Simulation summary

* amorphous In-Zn oxide (In:Zn = 1:3), In atom (bonded to 5 O; 2.71 Å from the defect) at interstitial H (charge +1; as a hydroxyl; nearest metals Zn at 2.3 Å, In at 2.7 Å, Zn at 2.7 Å, Zn at 2.8 Å and In at 2.8 Å): DFT (r2SCAN) (remark: not checked against measurements; a learned potential made the glass; without the cell's charged background, about 0.2 eV higher per unit of positive charge; with the core hole its sign may differ) initial-state In 1s binding energy relative to the average for indium in the defect-free film 0.28 eV, In 1s binding energy shift in the initial-state approximation, relative to the same atom without the defect 0.14 eV
* amorphous In-Ga-Zn oxide (In:Ga:Zn = 10:1:1), In atom (bonded to 5 O; 3.63 Å from the defect) at an O vacancy holding one H (charge +1; as H on metal; the missing O was bonded to 3 In; nearest metals In at 2.1 Å, In at 2.2 Å, In at 2.3 Å, In at 3.5 Å and In at 3.8 Å): DFT (r2SCAN) (remark: not checked against measurements; a learned potential made the glass; without the cell's charged background, about 0.2 eV higher per unit of positive charge; with the core hole its sign may differ) initial-state In 1s binding energy relative to the average for indium in the defect-free film -0.07 eV, In 1s binding energy shift in the initial-state approximation, relative to the same atom without the defect 0.07 eV
* In2O3 (amorphous), In atom (bonded to 5 O; 2.71 Å from the defect) at an O vacancy (charge +2; the missing O was bonded to 4 In; nearest metals In at 2.2 Å, In at 2.4 Å, In at 2.4 Å, In at 2.7 Å and In at 4.0 Å): DFT (r2SCAN) (remark: not checked against measurements; a learned potential made the glass; without the cell's charged background, about 0.2 eV higher per unit of positive charge; with the core hole its sign may differ) initial-state In 1s binding energy relative to the average for indium in the defect-free film 0.37 eV, In 1s binding energy shift in the initial-state approximation, relative to the same atom without the defect 0.12 eV
* a-InGaZnO4 (cooling rate 270 K/ps), In atom (bonded to 6 O; to 5 O without the defect; 2.68 Å from the defect) at an O vacancy holding two H (charge +2; as one H on metal and a hydroxyl; the missing O was bonded to 3 Zn; nearest metals Zn at 1.8 Å, Zn at 2.2 Å, Zn at 2.5 Å, Zn at 3.2 Å and In at 3.7 Å): DFT (r2SCAN) (remark: not checked against measurements; a learned potential made the glass; without the cell's charged background, about 0.2 eV higher per unit of positive charge; with the core hole its sign may differ) initial-state In 1s binding energy relative to the average for indium in the defect-free film 0.52 eV, In 1s binding energy shift in the initial-state approximation, relative to the same atom without the defect 0.45 eV
* a-In–Ga–Zn–O with cation ratio In:Ga:Zn = 3:1:1, In atom (bonded to 6 O; 3.00 Å from the defect) at interstitial H (charge -1; as a hydroxyl; nearest metals Ga at 2.5 Å, In at 2.7 Å, In at 3.0 Å, In at 3.0 Å and In at 3.3 Å): DFT (r2SCAN) (remark: not checked against measurements; a learned potential made the glass; it may ionize in a larger cell; metals trap two of the electrons, and in HSE06 such forms are almost never as stable as charge +1; includes a lasting rearrangement of the glass; without the cell's charged background, about 0.2 eV higher per unit of positive charge; with the core hole its sign may differ) initial-state In 1s binding energy relative to the average for indium in the defect-free film -0.07 eV, In 1s binding energy shift in the initial-state approximation, relative to the same atom without the defect -0.26 eV
* amorphous In-Ga-Zn oxide (In:Ga:Zn = 4:2:3), In atom (bonded to 4 O; to 5 O without the defect; 3.08 Å from the defect) at an O vacancy (charge +2; the missing O was bonded to 2 In and 2 Zn; nearest metals Zn at 2.3 Å, In at 2.5 Å, Zn at 2.6 Å, In at 3.1 Å and In at 3.3 Å): DFT (r2SCAN) (remark: not checked against measurements; a learned potential made the glass; without the cell's charged background, about 0.2 eV higher per unit of positive charge; with the core hole its sign may differ) initial-state In 1s binding energy relative to the average for indium in the defect-free film 0.57 eV, In 1s binding energy shift in the initial-state approximation, relative to the same atom without the defect 0.26 eV
* amorphous In-Ga-Zn oxide (In:Ga:Zn = 5:1:6), In atom (bonded to 5 O; 3.59 Å from the defect) at an O vacancy holding two H (charge +2; as one H on metal and a hydroxyl; the missing O was bonded to 1 In and 3 Zn; nearest metals Zn at 1.8 Å, In at 2.0 Å, Zn at 2.4 Å, Zn at 2.4 Å and In at 3.6 Å): DFT (r2SCAN) (remark: not checked against measurements; a learned potential made the glass; includes a lasting rearrangement of the glass; without the cell's charged background, about 0.2 eV higher per unit of positive charge; with the core hole its sign may differ) initial-state In 1s binding energy relative to the average for indium in the defect-free film 0.10 eV, In 1s binding energy shift in the initial-state approximation, relative to the same atom without the defect 0.11 eV
* a-In–Ga–Zn–O with cation ratio In:Ga:Zn = 2:1:1, In atom (bonded to 6 O; 3.97 Å from the defect) at an O vacancy (charge 0; the missing O was bonded to 1 In, 1 Ga and 1 Zn; nearest metals Zn at 1.5 Å, Ga at 1.7 Å, In at 2.1 Å, Ga at 2.9 Å and Zn at 3.5 Å): DFT (r2SCAN) (remark: not checked against measurements; a learned potential made the glass; with the core hole its sign may differ) initial-state In 1s binding energy relative to the average for indium in the defect-free film 0.07 eV, In 1s binding energy shift in the initial-state approximation, relative to the same atom without the defect -0.13 eV
* a-In–Ga–Zn–O with cation ratio In:Ga:Zn = 4:1:1, In atom (bonded to 6 O; 3.76 Å from the defect) at an O vacancy holding one H (charge +1; as H on metal; the missing O was bonded to 3 In and 1 Zn; nearest metals Zn at 1.9 Å, In at 2.1 Å, In at 2.2 Å, In at 2.4 Å and In at 3.6 Å): DFT (r2SCAN) (remark: not checked against measurements; a learned potential made the glass; without the cell's charged background, about 0.2 eV higher per unit of positive charge; with the core hole its sign may differ) initial-state In 1s binding energy relative to the average for indium in the defect-free film 0.61 eV, In 1s binding energy shift in the initial-state approximation, relative to the same atom without the defect 0.46 eV
* amorphous In-Ga-Zn oxide (In:Ga:Zn = 5:1:3), In atom (bonded to 6 O; 3.95 Å from the defect) at an O vacancy holding two H (charge 0; as two H on metals; the missing O was bonded to 2 In and 1 Zn; nearest metals In at 2.1 Å, In at 2.1 Å, Zn at 2.2 Å, In at 3.2 Å and Zn at 3.2 Å): DFT (r2SCAN) (remark: not checked against measurements; a learned potential made the glass; with the core hole its sign may differ) initial-state In 1s binding energy relative to the average for indium in the defect-free film 0.39 eV, In 1s binding energy shift in the initial-state approximation, relative to the same atom without the defect 0.02 eV
* a-In–Ga–Zn–O with cation ratio In:Ga:Zn = 1:1:2, In atom (with a share of the trapped electrons; neighbours O at 2.10, 2.10, 2.12 and 2.13 Å; nearest metal In at 2.93 Å; 2.44 Å from the defect) at an O vacancy (charge 0; the missing O was bonded to 2 In and 1 Ga; nearest metals In at 2.0 Å, In at 2.4 Å, Ga at 2.6 Å, Zn at 3.1 Å and In at 3.8 Å): DFT (r2SCAN) (remark: not checked against measurements; a learned potential made the glass; with the core hole its sign may differ) initial-state In 1s binding energy relative to the average for indium in the defect-free film -0.23 eV, In 1s binding energy shift in the initial-state approximation, relative to the same atom without the defect 0.27 eV
* a-In–Ga–Zn–O with cation ratio In:Ga:Zn = 2:2:1, In atom (bonded to 5 O; 2.98 Å from the defect) at interstitial H (charge -1; as H on metal; nearest metals Ga at 1.5 Å, Ga at 2.5 Å, In at 2.6 Å, In at 3.0 Å and In at 3.1 Å): DFT (r2SCAN) (remark: not checked against measurements; a learned potential made the glass; usually not the lowest form at this charge; includes a lasting rearrangement of the glass; without the cell's charged background, about 0.2 eV higher per unit of positive charge; with the core hole its sign may differ) initial-state In 1s binding energy relative to the average for indium in the defect-free film 0.23 eV, In 1s binding energy shift in the initial-state approximation, relative to the same atom without the defect -0.01 eV
* amorphous In-Ga-Zn oxide (In:Ga:Zn = 1:1:4), In atom (with a share of the trapped electrons; neighbours O at 2.06, 2.21, 2.29 and 2.31 Å; nearest metal Zn at 2.61 Å; 2.68 Å from the defect) at interstitial H (charge -1; as a hydroxyl; nearest metals Zn at 2.4 Å, Zn at 2.6 Å, Zn at 2.6 Å, Ga at 2.7 Å and In at 2.7 Å): DFT (r2SCAN) (remark: not checked against measurements; a learned potential made the glass; the structure isn't a minimum in HSE06; it may ionize in a larger cell; metals trap two of the electrons, and in HSE06 such forms are almost never as stable as charge +1; without the cell's charged background, about 0.2 eV higher per unit of positive charge; with the core hole its sign may differ) initial-state In 1s binding energy relative to the average for indium in the defect-free film 0.08 eV, In 1s binding energy shift in the initial-state approximation, relative to the same atom without the defect 0.01 eV
* a-In–Ga–Zn–O with cation ratio In:Ga:Zn = 3:1:2, In atom (bonded to 5 O; 3.79 Å from the defect) at an O vacancy (charge 0; the missing O was bonded to 3 In; nearest metals In at 1.3 Å, In at 1.9 Å, In at 2.6 Å, In at 3.6 Å and Zn at 3.8 Å): DFT (r2SCAN) (remark: not checked against measurements; a learned potential made the glass; with the core hole its sign may differ) initial-state In 1s binding energy relative to the average for indium in the defect-free film -0.06 eV, In 1s binding energy shift in the initial-state approximation, relative to the same atom without the defect -0.05 eV
* amorphous In-Ga-O with In:Ga = 2:1, In atom (with a share of the trapped electrons; neighbours O at 2.09, 2.25, 2.35, 2.40, 2.42 and 2.46 Å; nearest metal In at 2.90 Å; 6.41 Å from the defect) at interstitial H (charge -1; as a hydroxyl; nearest metals Ga at 2.3 Å, In at 2.6 Å, Ga at 2.7 Å, In at 3.0 Å and Ga at 3.5 Å): DFT (r2SCAN) (remark: not checked against measurements; a learned potential made the glass; it may ionize in a larger cell; metals trap two of the electrons, and in HSE06 such forms are almost never as stable as charge +1; includes a lasting rearrangement of the glass; without the cell's charged background, about 0.2 eV higher per unit of positive charge; with the core hole its sign may differ) initial-state In 1s binding energy relative to the average for indium in the defect-free film 0.17 eV, In 1s binding energy shift in the initial-state approximation, relative to the same atom without the defect 0.19 eV
* a-In–Ga–Zn–O with cation ratio In:Ga:Zn = 1:3:6, In atom (bonded to 5 O; 3.35 Å from the defect) at an O vacancy holding one H (charge -1; as H on metal; the missing O was bonded to 1 In, 1 Ga and 1 Zn; nearest metals Ga at 2.1 Å, Zn at 2.3 Å, Zn at 3.1 Å, In at 3.4 Å and Zn at 3.5 Å): DFT (r2SCAN) (remark: not checked against measurements; a learned potential made the glass; it may ionize in a larger cell; metals trap two of the electrons, and in HSE06 such forms are almost never as stable as charge +1; without the cell's charged background, about 0.2 eV higher per unit of positive charge; with the core hole its sign may differ) initial-state In 1s binding energy relative to the average for indium in the defect-free film -0.27 eV, In 1s binding energy shift in the initial-state approximation, relative to the same atom without the defect -0.05 eV
* amorphous In-Ga-O with In:Ga = 1:1, In atom (with a share of the trapped electrons; neighbours O at 2.06, 2.11 and 2.17 Å; nearest metal In at 2.70 Å; 5.11 Å from the defect) at interstitial H (charge -1; as a hydroxyl; nearest metals In at 2.6 Å, In at 2.7 Å, Ga at 2.8 Å, In at 2.8 Å and In at 3.0 Å): DFT (r2SCAN) (remark: not checked against measurements; a learned potential made the glass; the structure isn't a minimum in HSE06; metals trap two of the electrons, and in HSE06 such forms are almost never as stable as charge +1; includes a lasting rearrangement of the glass; without the cell's charged background, about 0.2 eV higher per unit of positive charge; with the core hole its sign may differ) initial-state In 1s binding energy relative to the average for indium in the defect-free film -0.50 eV, In 1s binding energy shift in the initial-state approximation, relative to the same atom without the defect -0.01 eV